First-principles data

1. NaLi11P4 (No. 221), temperature: 1000: PET-MAD corrected by r2SCAN+rVV10, by classical dynamics mean linear thermal expansion coefficient from 300 to 1000 K by molecular dynamics with a DFT-corrected potential 61.0 ppm/°C